Co2NiCu2 in Imm2, orthorhombic / MACE-MPA-0 (machine-learned potential) / bulk modulus 174 GPa